a-InGaZnO₄ (low density, 5.53 g/cc), O atom (bonded to 1 In, 1 Ga and 1 Zn; 3.25 Å from the defect) at an O vacancy (charge 0; the missing O was bonded to 1 Ga and 2 Zn; nearest metals Zn at 1.7 Å, Ga at 1.9 Å, Zn at 2.5 Å, Zn at 3.3 Å and Ga at 3.8 Å) by HSE06 on r2SCAN geometries (remark: such values missed their lab check; a learned potential made the glass; it may ionize in a larger cell) → electric quadrupole coupling constant C_Q of the O-17 nucleus 4.17 MHz